DFT results

At the B3LYP-D4/C-PCM with no outer waters level, the [Mn(C<sub>2</sub>O<sub>4</sub>)(H<sub>2</sub>O)<sub>4</sub>]⁺ cation in water (octahedral, quintet, ligand bound by 2 carboxyl O; ligand, in any protonation state: oxalate) shows a Mn–O(carboxyl) bond length of 1.896 Å, a r<sub>min</sub>(Mn–O<sub>water</sub>) of 2.009 Å and a maximum Mn–O distance to coordinated water of 2.221 Å.